{"compound": "OH-covered a-SiO2 with 4.1 OH nm⁻²", "system": "reaction O-H* + O-Si(SiCl3)Cl2* → (O)2Si(SiCl3)Cl* + HCl (later ligand exchange; following O-H* + Si2Cl6 → O-Si(SiCl3)Cl2* + HCl; the grafted Si is bonded to one O of the surface; SiCl3 = trichlorosilyl), 1.45 nm² cell", "method": "ωB97M-V//r²SCAN+rVV10", "remark": "r2SCAN+rVV10 missed its lab check on barriers; may be largely strain; one patch of a glass that a learned potential made", "forward activation energy [eV]": 1.68, "barrier for the back reaction of the adsorbed products [eV]": 0.94}
{"compound": "Si(100)-(2×1):H with one H per dimer atom", "system": "reaction Si-H* + MoCl5 → Si-MoCl4* + HCl, 1.18 nm² cell", "method": "r²SCAN+rVV10", "remark": "this method missed its lab check on barriers", "activation energy from the adsorbed state [eV]": 0.76, "transition-state energy referenced to the reactants at infinite separation [eV]": 0.02}